At the r²SCAN, on the structure from r²SCAN level, Pt3Ta2S8 (space group Pbam, no. 55) shows an ε_∞ (r2SCAN) of 10.28.